Computed values

Formula, Symmetry, System, Method, Remark, Isotropic HFCC of ²⁹Si [MHz], Anisotropic ²⁹Si hyperfine constant b (A∥ = a + 2b) [MHz]
3C-carborundum, F-43m, "Ag(Si), 3C polytype, charge 0, spin 3/2, about Td symmetry, nucleus: Si with 4 C at 1.85 to 1.89 Å, 3.12 Å from the atom with the most spin, mean of 12 alike", HSE06, the isotropic part lacks core polarization, 6.02, -0.22